r2SCAN run on NiAl in Pm-3m, Fe on Al's site at the antiphase boundary on (110), with a shift of 1/2[1-11], after sliding sideways from the ideal structure finished: magnetic moment of Fe (on the site nearest the fault plane) = 2.96 μB, magnetic moment of Fe (far from the fault) = 3.00 μB